Simulation summary

compound & functional & computed functional's gap in the rutile form [eV] \\
\hline
cubic lead fluoride & the relaxation of a second structure type (r²SCAN) & 4.04 \\